Calculated properties

PET-OMAD-S (machine-learned potential) predicts that Pd₃PtCu₂Al₂ [Fmm2, No. 42] has an incompressibility of 175 GPa.
PBEsol gives TiCr6P4 [P-6m2] an incompressibility of 237 GPa.
PBEsol predicts that CsRbS2 [Imm2] has an incompressibility of 15 GPa.
MACE-MPA-0 (machine-learned potential) predicts that Ca₄Cu₈SiGeAs₆ [I-42m, No. 121] has an incompressibility of 77 GPa.
EAM (force field) predicts that CoPt₂Ni₃ [P-3m1, No. 164] has an incompressibility of 188 GPa.
r²SCAN gives HfTiS₄ [Imma, No. 74] an incompressibility of 52 GPa.
PET-OMat-S (machine-learned potential) predicts that ZrCoGe [P4/nmm] has an incompressibility of 151 GPa.
LDA gives TlCuS [P4/nmm, No. 129] an incompressibility of 41 GPa.
CHGNet 0.3.0 (machine-learned potential) predicts that BaVAs₂O₈ [C2/m, No. 12] has an incompressibility of 43 GPa.
PBEsol gives RhAl₃S₆ [R-3, No. 148] an incompressibility of 83 GPa.
PBEsol predicts that La2NiCuO6 [R-3] has an incompressibility of 181 GPa.
PBEsol predicts that AgAu₃Hg₄S₄ [P-1, No. 2] has an incompressibility of 33 GPa.
PBEsol predicts that YSc₄Al₃N₈ [R3m, No. 160] has an incompressibility of 217 GPa.
PET-MAD-S 1.6 (machine-learned potential) gives Ag₃PSe₄ [Pmn2₁, No. 31] an incompressibility of 41 GPa.
EAM (force field) gives Ti₈Co₃Ni [C2/m, No. 12] an incompressibility of 121 GPa.
PBEsol predicts that GaAlAsSb [R3m, No. 160] has an incompressibility of 60 GPa.
r²SCAN predicts that SrMn₂Ge₂ [Fmmm, No. 69] has an incompressibility of 59 GPa.
PBEsol predicts that Nb4MnFe5Al2 [Amm2] has an incompressibility of 211 GPa.
PET-OMat-S (machine-learned potential) gives Sc₄PN₃ [Pm-3m, No. 221] an incompressibility of 125 GPa.
PBEsol predicts that BaSr₃Zn₂ [P4mm, No. 99] has an incompressibility of 19 GPa.
PBEsol gives In₄GaPAs₄ [Cm, No. 8] an incompressibility of 60 GPa.
PBEsol+U gives CoPtF6 [P-31c] an incompressibility of 56 GPa.
PBEsol gives MgZnS2 [Cm] an incompressibility of 68 GPa.
r²SCAN+D3(BJ) gives Ga₂SeS [Cm, No. 8] an incompressibility of 33 GPa.